DFT results

According to HSE06 on r2SCAN geometries, a Zn atom (with a share of the trapped electrons; neighbours O at 1.96, 1.99 and 2.02 Å; nearest metal Zn at 2.49 Å; 4.01 Å from the defect) at interstitial H (charge -1; as a hydroxyl; nearest metals Zn at 2.5 Å, Zn at 2.6 Å, Zn at 2.6 Å, In at 2.7 Å and In at 2.7 Å) in In-Zn-O in the amorphous phase (In:Zn at. ratio 1:2) (remark: such values missed their lab check; a learned potential made the glass; it may ionize in a larger cell; metals trap two of the electrons, and in HSE06 such forms are almost never as stable as charge +1; includes a lasting rearrangement of the glass) has a ⁶⁷Zn quadrupolar coupling constant C_Q of -14.2 MHz and an asymmetry parameter of the nuclear quadrupole interaction of 0.70.
At the r2SCAN+rVV10 level, the band of the bend of SiH bonded to three Si (4 modes per cell) at the reacting site after the step Br* + H* → HBr(g) (at two bonded surface atoms (Ge-Br and Ge-H)) on otherwise H-saturated Si(110) surface (1.3 nm² per periodic cell) (remark: the product may have lower forms) shows an intensity-weighted band center in the harmonic approximation of 626 cm^-1 and a harmonic wavenumber after deuteration (H → D) of 468 cm^-1.
At the r2SCAN+rVV10 level, the reaction NH3 → NH2* + H* (dissociative adsorption) on GaAs(110) surface, no adsorbates or surface termination groups (in-plane supercell area 1.35 nm²) shows a Bader charge of the reacting Ga atom at the transition state of 1.01 e, a Bader charge of the reacting As atom at the transition state of -0.54 e, a Bader charge of the reacting N atom at the transition state of -1.25 e and a Bader charge of the reacting H atom at the transition state of 0.09 e.
At the HSE06-D3(BJ) on r2SCAN+rVV10 geometries level, an antiparallel bilayer of MgCl2 on GaS in AbbA AcB stacking (sites lettered from the bottom, anions in capitals, strained to a common lattice) (remark: not checked against measurements; sensitive to the layer spacing, which this method didn't relax) shows a ΔE vs. AbbA BaC stacking of 65.99 meV per unit cell.
According to r2SCAN+rVV10, an N atom (bonded to 2 H and C, and to Cu of the surface) of intact adsorbed tBuNH2 on pristine copper (111) substrate (areal coverage of 1.14 per square nanometer) has a bond distance R(N–H) of 1.02 Å, a bond distance R(N–C) of 1.50 Å, a N–Cu bond length to the surface of 2.10 Å and a height above the topmost non-hydrogen atom of the adsorbate-free surface of 2.3 Å.
At the B3LYP-D4/C-PCM level, the first transition state in the aqueous cleavage of the Si-O bond of Si(OH)3-OAs(OH)2 (a cluster model of arsenic-doped oxide) by HF2⁻ with NH4⁺ (3 further explicit waters, etchant at 1 mol/L, its parts already together, associative path; at this point: Si-F forms) shows a Si–O(leaving group) distance of 1.646 Å, a magnitude of the imaginary vibrational frequency of 163 cm^-1, a r(Si–F, forming) of 2.188 Å and an attack angle relative to the bond to the leaving group of 82 °.
At the HSE06 hybrid DFT level, the cobalt interstitial in monoclinic arsenic selenide (P21/c, No. 14) (remark: a lower state may be missing; less sure for a partly filled d or f shell; a charge may not be stable; this method missed its lab check) shows a trap level E_t − E_v (0/2-) of 1.97 eV and a trap depth E_c − E_t (0/2-) of 0.07 eV.
At the PBE0-D3(BJ)/SMD//B3LYP-D4 level, the aqueous cleavage of the Si-O bond of Si(OH)2F-OSi(OH)3 (a cluster model of SiO2) by HF2⁻ (4 further explicit waters, etchant at 1 mol/L, associative path) (remark: this method missed its lab check; the change with temperature is unreliable; the vibrations don't confirm a saddle) shows a decadic logarithm of the Eyring–Polanyi rate per bond in s⁻¹ at 80 °C with etchant at 1 mol dm⁻³ of 5.8.